Within r²SCAN, the W-Mn compound W8Mn [I4/mmm, #139] is found to have an atomic volume of 15.6 A^3/atom.

La2Ni3OsSi4 (lanthanum nickel osmium silicide) [P-4m2, #115] was studied in r²SCAN, where its atomic volume equals 16.4 A^3/atom.

Within r²SCAN, KH5 (potassium hydride) [Imm2, #44] is found to have an atomic volume of 11.8 A^3/atom.

SrCuCrTe3 [P21/m] was studied in r²SCAN+rVV10, where its atomic volume equals 26.5 A^3/atom.

Y8SiAs3Te4 [R-3m] was studied in r²SCAN+rVV10, where its atomic volume equals 26.8 A^3/atom.

MnPd4Sn [C2/m] was studied in r²SCAN, where its atomic volume equals 15.7 A^3/atom.

K2BeVSe4 (potassium beryllium vanadium selenide) [Fddd, #70] was studied in r²SCAN+rVV10, where its atomic volume equals 26.8 A^3/atom.

Within r²SCAN+U, K2PbUCl8 (potassium lead uranium chloride) [P2/m, #10] is found to have an atomic volume of 34.5 A^3/atom.

Cr4SiSe8 [F-43m, #216] was studied in r²SCAN, where its atomic volume equals 21.7 A^3/atom.

La4GeAs2Se [P2/m, #10] was studied in r²SCAN+rVV10, where its atomic volume equals 29.4 A^3/atom.

SrMo6Te8 (strontium molybdenum telluride) [R-3, #148] was studied in r²SCAN+rVV10, where its atomic volume equals 25.5 A^3/atom.

Rb3Tl2PuO6 (rubidium thallium plutonium oxide) [C2/m, #12] was studied in r²SCAN+U, where its atomic volume equals 20.1 A^3/atom.

FrHoCdSe3 [Cmcm] was studied in r²SCAN+rVV10, where its atomic volume equals 31.4 A^3/atom.

Within r²SCAN+rVV10, NiPt2Te6 [C2/m] is found to have an atomic volume of 26.0 A^3/atom.

Within r²SCAN+U, NaMoF4 (sodium molybdenum fluoride) [P21/c, #14] is found to have an atomic volume of 14.0 A^3/atom.

Within r²SCAN, the La-Mg-Ga compound La5MgGa4 [P4/mmm, #123] is found to have an atomic volume of 27.8 A^3/atom.

the Sr-Rh-Ga compound SrRhGa11 [C2/m, #12] was studied in r²SCAN, where its atomic volume equals 18.5 A^3/atom.

La5IrGa2 [Pbam] was studied in r²SCAN, where its atomic volume equals 29.8 A^3/atom.

Within r²SCAN, Li4CrHf3S8 (lithium chromium hafnium sulfide) [R-3m, #166] is found to have an atomic volume of 17.3 A^3/atom.

Within r²SCAN, the Sr-Al-Sn compound SrAlSn3 [C2/m, #12] is found to have an atomic volume of 28.1 A^3/atom.

Sc3Zr4Ti [Pmm2] was studied in r²SCAN, where its atomic volume equals 22.8 A^3/atom.

Ce2SnAt2 [R-3m, #166] was studied in r²SCAN+rVV10, where its atomic volume equals 40.5 A^3/atom.

Within r²SCAN+rVV10, C12H30N2O7 [R3, #146] is found to have an atomic volume of 7.3 A^3/atom.

Li3Au3In2 [R3m] was studied in r²SCAN, where its atomic volume equals 17.4 A^3/atom.